Simulation summary

Formula & Symmetry & Case & Theory & Strain normal to the (0001) plane [%] \\
\hline
WNb3S8 & P-6m2 & +1% (0001) biaxial strain & PBE+D3(BJ) & -0.298 \\
ordered Ga1.5Al0.5O3 & R3 & +3% (0001) biaxial strain & DFT (PBE) & -1.838 \\
Mg6As3Bi & R-3m & +1.5% (0001) biaxial strain & DFT (PBEsol) & -2.311 \\
NiAs2O6 & P-31m & -1% (0001) biaxial strain & DFT (PBE) & 0.671 \\
wurtzite copper(I) chloride & - & -1.5% (0001) biaxial strain & DFT (PBEsol) & 1.691 \\
Na3Cl2Br & P-6m2 & +1.5% (0001) biaxial strain & DFT (PBEsol) & -0.610 \\
ordered WSe0.25S1.75 & R3m & -1% (0001) biaxial strain & PBE+D3(BJ) & 0.523 \\
CrFe3O6 & R3 & -2% (0001) biaxial strain & DFT (PBE) & 1.864 \\
alpha-LiAlO2 & R-3m & +0.5% biaxial strain in the (0001) plane & DFT (PBEsol) & -0.124 \\
ZrMoP & P-62m & -1.6% (0001) biaxial strain & DFT (PBEsol) & 1.331 \\
delafossite AgInO2 & R-3m & -0.5% biaxial strain in the (0001) plane & DFT (PBEsol) & 0.286 \\
bismuth monotelluride & R-3m & +1.5% (0001) biaxial strain & DFT (PBEsol) & -2.923 \\
TiSn2S3Se3 & P3m1 & -0.75% (0001) biaxial strain & PBE+D3(BJ) & 0.570 \\
TaWSe4 & P-3m1 & +0.5% biaxial strain in the (0001) plane & r²SCAN+D3(BJ) & -0.229 \\
CuIn2GeO6 & P-6m2 & +2.4% (0001) biaxial strain & r2SCAN meta-GGA & -2.772 \\
Cd3HgZn2Se6 & P3m1 & +0.75% (0001) biaxial strain & DFT (PBE) & -0.527 \\